Calculated properties

Compound  Space group  System  Theory  Remark  Result  experiment
ordered K₀.₅Li₀.₅HSe  P4̄m2, #115  -  r²SCAN  -  computed energy gap 2.93 eV  -
Ta4Al3Ru  Im-3m  -  optB86b-vdW  doubtful: the cell is unstable against strain in DFT  stiffness matrix element C11 118.0 GPa; stiffness matrix element C12 213.6 GPa; stiffness matrix element C44 42.51 GPa  -
BaFe2SnO6  R3  -  PBEsol  -  average volume per atom 12.1 Å³/atom  -
Y₄PN₃  Pm3̄m, #221  -  SevenNet-l3i5 (machine-learned potential)  -  bulk modulus 113 GPa  -
YPaO₄  I4₁/amd, #141  +1.5% biaxial strain in the (001) plane  HSE06  -  computed direct band gap 4.540 eV  -
Si₃C  R3m, #160  -4.5% uniaxial strain along [1-100]  PBE+D3(BJ)  -  DOS near EF (about ±0.2 eV) 0.222 states/eV per atom; ⟨vF⟩ 7.831 10⁵ m/s  -
Y2TiSiO7  Cm  -  r²SCAN  -  ⟨dNN⟩ (Ti site, 4-fold coordination) 1.812 Å  -
CuAu-I Ga₀.₅Al₀.₅As  -  -  PBE+D3(BJ)  without LO-TO splitting  ω_max(Γ) 371 cm⁻¹  -
SrY₂SnO₆  R32, #155  -  SevenNet-l3i5+D3(BJ) (machine-learned potential)  -  average volume per atom 15.4 Å³/atom  -
ordered Cd₀.₂₅Hg₀.₂₅Zn₀.₅S  P3m1, #156  +2% biaxial strain in the (0001) plane  PET-MAD-S 1.6 (machine-learned potential)  -  average volume per atom 23.1 Å³/atom  -
Cd2SnO4  Imma  on the lattice of Zn2SnO4  r²SCAN  -  computed direct band gap 1.388 eV  -
ordered AlAs₀.₅Sb₀.₅  P4̄m2, #115  -  PBE  -  average volume per atom 26.8 Å³/atom  -
Ca3AsSb  Pm-3m  -1.2% uniaxial strain along [110]  PET-OMat-S (machine-learned potential)  without LO-TO splitting  ω_max(Γ) 309 cm⁻¹  -
Zr₂Si₄CGe₅  P3m1, #156  -  PET-OMat-S (machine-learned potential)  without LO-TO splitting  ω_max(Γ) 558 cm⁻¹  -
Fe2O3  R-3c  +1.6% biaxial strain in the (0001) plane, other dimensions held  PBEsol  doubtful: the run may have ended in a false, metastable or unconverged electronic or spin state  mean nearest-neighbour (NN) spacing 1.903 Å; minimum first-shell distance around O 1.903 Å; d_max from O to its first coordination shell 1.966 Å  -
perovskite BaSnO₃  -  -  MACE-MPA-0 (machine-learned potential)  -  bulk modulus 133 GPa  bulk modulus = 145.87 GPa (cubic, ceramic, 298 K, about 95% dense, derived from measured E and G)